We ran HSE06 on r2SCAN geometries on an O atom (bonded to 1 In, 2 Ga and 1 Zn; 3.93 Å from the defect) at interstitial H (charge -1; as H on metal; nearest metals In at 1.8 Å, Zn at 1.9 Å, Zn at 2.1 Å, Zn at 2.3 Å and In at 3.2 Å) in a-InGaZnO4 (cooling rate 3 K/ps) (remark: such values missed their lab check; a learned potential made the glass; usually not the lowest form at this charge; includes a lasting rearrangement of the glass) and found that its ¹⁷O quadrupolar coupling constant C_Q is -3.43 MHz.